With r²SCAN+U, we obtain for Na2RaFeV2O8 (C2/m) a Fe-site μ_spin magnitude (incl. SOC) of 3.46 μB and a net spin moment μS from a spin-orbit calculation of 4.00 μB per formula unit. With r²SCAN, we obtain for BHfIrRh₂ (P4/mmm) an intensity reflection coefficient at 450 nm of 54 %, an intensity reflection coefficient at 550 nm of 42 %, an intensity reflection coefficient at 633 nm of 42 % and an intensity reflection coefficient at 650 nm of 42 %. With r²SCAN, we obtain for AmNbO₄ (P2/c) a ΔEf of -3.2 eV/atom. Calculations on MoSnTi₂ (Cmcm) with r²SCAN yield a partial DOS of Ti 3d states at EF per eV and Ti atom of 0.51, a partial DOS of Mo 4d states at EF per eV and Mo atom of 0.19, a partial DOS of Sn 5s states at EF per eV and Sn atom of 0.006 and a partial DOS of Sn 5p states at EF per eV and Sn atom of 0.041. Calculations on At₂OTa (C2/m) with r²SCAN+rVV10 shifted to the HSE06 gap yield a static refractive index n(0) of 2.78, an ion-clamped dielectric constant of 7.72, an index of refraction at 589 nm of 3.14, a static electronic birefringence of 0.390, a birefringence (λ = 589 nm) of 0.522 and a photon energy at which the direct absorption coefficient reaches 1 μm⁻¹ of 1.56 eV. Calculations on C10H14Cl2N10O (P2/c) with r²SCAN+rVV10 shifted to the HSE06 gap yield a static refractive index n(0) of 1.80, an ion-clamped dielectric constant of 3.22, an index of refraction at 589 nm of 1.84, a static electronic birefringence of 0.283, a birefringence (λ = 589 nm) of 0.323 and a reciprocal dispersive power of 22. Calculations on LiTl3Zr3S8 (R-3m) with HSE yield a theoretical energy band gap of 1.4 eV. With r²SCAN, we obtain for Al₃Hf₂Zn (R3̄m) a L* (CIELAB colour) of 80, a redness (a*) of -1, a CIELAB b* of 2 and a CIELAB chroma C* of 2. Calculations on Pd5InS (P4/mmm) with r²SCAN yield a ΔEf of -0.4 eV/atom. With r²SCAN+rVV10, we obtain for Ba₂MnPuS₅ (Cmc2₁) a centre of gravity of the occupied Pu 5f states with respect to the top of the valence band of -1.49 eV, a number of electrons in occupied 3p states per S atom of 4.9 and a centre of gravity of the occupied S 3p states with respect to the top of the valence band of -2.15 eV. With r²SCAN, we obtain for Si₂SrZn₂ (P2₁/m) a volume-normalized absorption cross section of a small nanosphere in water (400–700 nm) of 8.9 μm²/μm³ and a volume-normalized absorption cross section of a small nanosphere in water (700–1350 nm) of 4.9 μm²/μm³. Calculations on In₂IrZr₆ (P6̄2m) with r²SCAN yield a plasma energy ħω_p of 3.36 eV, a square root of the mean-square Fermi velocity of 2.98 ×10⁵ m/s, a ρλ of 14.8 ×10⁻¹⁶ Ω m², an ωp,min of 2.07 eV, a max. plasma freq. of 5.02 eV and a product of resistivity and electron mean free path along the most favourable axis of 7.95 ×10⁻¹⁶ Ω m².